Computed values

r²SCAN+rVV10 run on monoclinic HfWO5 in P2_1/c, no. 14 finished: volume = 12.0 Å³ per atom
r²SCAN+rVV10 run on monoclinic Pt3GeSe5 in Cm, no. 8 finished: volume = 20.5 Å³ per atom
r²SCAN run on monoclinic Ta11Te4 (001) in P2/m, no. 10 finished: surface energy = 0.04 J/m²
r²SCAN run on orthorhombic Sr5P2O2 in Pbam, no. 55 finished: density = 3.99 g/cm³, energy above competing phases = 32 meV/atom, cohesive energy = 4.39 eV/atom
r²SCAN+rVV10 run on rhombohedral CaNbSe3 in R-3, no. 148 finished: density = 4.77 g/cm³, energy above competing phases = 239 meV/atom, cohesive energy = 4.72 eV/atom, states at Fermi level = 0.45 per eV per atom
r²SCAN run on tetragonal YFeGeH in P4/nmm, no. 129 finished: volume = 14.7 Å³ per atom
r²SCAN with spin-orbit coupling in second variation run on tetragonal MnInAs in P4/nmm, no. 129 finished: orbital moment of the most magnetic atom in r2SCAN = 0.014 μB
r²SCAN run on monoclinic Ca3RuO5 in Cc, no. 9 finished: volume = 13.2 Å³ per atom